Calculated properties

DD-PBE0 on HSE06 geometries predicts that the point defect Mo_i in diamond cubic Si (Fd-3m, No. 227) (charge +1, spin 1/2, about C3v symmetry, nucleus: Si with 4 Si at 2.35 to 2.36 Å, 4.5 Å from the atom with the most spin, mean of 6 alike) (remark: sensitive to the k-mesh) has a Voronoi spin population of the atom of 0.003 electrons.
r²SCAN on HSE06 geometries gives the (O_i–Cl_C) defect complex in 4H-SiC (4H polytype, charge 0, spin 1/2, on the quasi-cubic site of C, about Cs symmetry, nucleus: Si with 4 C at 1.87 to 1.89 Å, 4.83 Å from the atom with the most spin, mean of 2 alike) a Voronoi spin population of the atom of 0.010 electrons.
PBEsol on HSE06 geometries gives the (P_Si–N_O) defect complex in low quartz (SiO2) (charge -1, spin 1/2, about C1 symmetry, nucleus: Si with 4 O at 1.60 to 1.63 Å, 2.98 Å from the atom with the most spin) (remark: this charge is never the stable one) a Voronoi spin population of the atom of 0.005 electrons.
DFT-HSE06 gives Mo on Hf's site in monoclinic HfO2 (P21/c) (charge 0, spin 1, about C1 symmetry, nucleus: Mo with 7 O at 2.01 to 2.19 Å, part of the defect and with the most spin) a Voronoi spin population of the atom of 1.635 electrons, an integrated s spin density inside the atomic PAW sphere of 0.006 electrons, an atomic p spin population ρp (PAW sphere) of 0.001 electrons, an integrated d spin density inside the atomic PAW sphere of 1.485 electrons and an atomic f spin population ρf (PAW sphere) of 0.001 electrons.
r²SCAN on HSE06 geometries predicts that the (Va_N–Si_N) defect complex in beta-Si3N4 (charge -1, spin 1/2, on the N site with 3 Si at a mean 1.74 Å and the N site with 3 Si at a mean 1.74 Å, about C1 symmetry, nucleus: Si with 3 N at 1.74 to 1.78 Å and 1 Si at 2.21 Å, 4.73 Å from the atom with the most spin) (remark: this charge is never the stable one) has a Voronoi spin population of the atom of 0.108 electrons.